Formula	Symmetry	Case	Method	Result
tetragonal Tl4PtNiH4	#123	-	MACE-MPA-0 (machine-learned potential)	average volume per atom 17.8 Å³ per atom
trigonal ordered MoSSe0.5Te0.5	#156	+1% axial strain in the [11-20] direction	PBE+D3(BJ)	strain energy 0.987 meV/atom; σ_uniaxial (tensile > 0) 1.776 GPa
orthorhombic AuAgSn8	#21	-	r2SCAN	DOS within ~0.2 eV of EF 0.423 states/eV per atom
tetragonal Au3Cl2Br	#139	-	PBEsol	formation energy per atom 0.18 eV per atom